DFT results

Compound; Case; Method; Remark; log10 of the rate coefficient for crossing the barrier, in s⁻¹, at 400 °C; log10 of the rate coefficient for crossing the barrier, in s⁻¹, at 600 °C; log10 of the rate coefficient for crossing the barrier, in s⁻¹, at 800 °C; log10 of the rate coefficient for crossing the barrier, in s⁻¹, at 1000 °C
H-terminated Si(001)-(2×1) except at the reaction site; "reaction SnH3* → SnH* + H2(g) (elimination from an adsorbed fragment; the group's H leaves with one of its own H atoms) at the two atoms of one dimer (Si-SnH3 and Si-H), 2.36 nm² cell"; transition-state theory on ωB97M-V//r2SCAN+rVV10; "not checked against measurements; a higher saddle may lie on the way; a lower path may exist; the surface rearranged as it relaxed"; 1.5; 4.1; 5.8; 6.9